First-principles data

crystal & symmetry & case & functional & remark & net spin on the atom (in its Voronoi cell) [electrons] \\
\hline
elemental silicon (Si) & - & (N_i–C_Si) defect complex, charge 0, spin 1/2, about C1 symmetry, nucleus: Si with 1 N at 1.79 Å and 3 Si at 2.33 to 2.45 Å, 3.05 Å from the atom with the most spin & r2SCAN on HSE06 geometries & - & 0.017 \\
alpha-quartz silicon(IV) oxide & - & Ag_i, charge +2, spin 1/2, about C2 symmetry, nucleus: Si with 4 O at 1.57 to 1.69 Å, 2.88 Å from the atom with the most spin, mean of 2 alike & DD-PBE0 on HSE06 geometries & - & -0.002 \\
sinoite (disilicon dinitride oxide) & - & (H_i–V_N) defect complex, charge +1, spin 1/2, about C1 symmetry, nucleus: Si with 1 O at 1.60 Å and 2 N at 1.69 to 1.71 Å, with the most spin & r2SCAN on HSE06 geometries & this charge is never the stable one & 0.258 \\
beta-trisilicon tetranitride & P63/m & (H_i–P_Si) defect complex, charge -1, spin 1/2, about C1 symmetry, nucleus: Si with 4 N at 1.74 to 1.75 Å, 3.0 Å from the atom with the most spin & r2SCAN on HSE06 geometries & this charge is never the stable one & 0.008 \\
HfO2 & Pca21 & vacancy of O next to a vacancy of O, charge -1, spin 1/2, on the O site with 4 Hf at a mean 2.18 Å and the O site with 4 Hf at a mean 2.18 Å, about C1 symmetry, nucleus: Hf with 5 O at 2.04 to 2.26 Å, 3.26 Å from the atom with the most spin & DD-PBE0 on HSE06 geometries & this charge is never the stable one; the electron may be partly the host's own & 0.106 \\
4H-carborundum & - & (H_i–O_C) defect complex, 4H polytype, charge 0, spin 1/2, on the quasi-cubic site of C, about C1 symmetry, nucleus: Si with 4 C at 1.88 to 1.89 Å, 2.96 Å from the atom with the most spin & PBEsol on HSE06 geometries & this charge is never the stable one & 0.032 \\
aluminium nitride (AlN) & - & Cl_N, charge -1, spin 1/2, about Cs symmetry, nucleus: Al with 4 N at 1.87 to 1.90 Å, 5.22 Å from the atom with the most spin, mean of 2 alike & DD-PBE0 on HSE06 geometries & - & 0.003 \\
β-gallia & C2/m & Mn_Ga, charge +1, spin 3/2, on the Ga site with 6 O at a mean 2.00 Å, about Cs symmetry, nucleus: Mn with 6 O at 1.87 to 1.97 Å, part of the defect and with the most spin & DD-PBE0 on HSE06 geometries & - & 2.997 \\
C & Fd-3m & N on C's site next to a vacancy of C, charge -2, spin 1/2, about Cs symmetry, nucleus: C with 4 C at 1.51 to 1.56 Å, 1.51 Å from the atom with the most spin, mean of 2 alike & r2SCAN on HSE06 geometries & - & 0.004 \\
germanium (Ge) & - & (V_Ge–V_Ge) defect complex, at the measured lattice, charge -3, spin 1/2, about C1 symmetry, nucleus: Ge with 3 Ge at 2.48 to 2.52 Å, 3.29 Å from the atom with the most spin & DD-PBE0 on HSE06 geometries & probably depends on the cell's size; sensitive to the k-mesh & 0.078 \\